Simulation summary

formula	case	method	remark	core-level Ru 3d5/2 binding-energy shift (relative to Ru bonded to 10 C in gaseous Ru(C6H6)(chd), after adding the adsorbate-free surface's work function) [eV]
clean RuAl(110)	Ru atom (in C12H13Ru; bonded to 7 C, and to 2 Al and Ru of the surface) of reacted (benzene)(1,3-cyclohexadiene)ruthenium (split into C12H13Ru (on Al and Ru) and H (on Ru)), adsorbed at a surface density of 1.00 × 10¹⁴ per cm²	PBEsol ΔSCF on r2SCAN+rVV10 geometries	not checked against measurements; other products may be lower; less sure for a transition metal in a compound	-0.75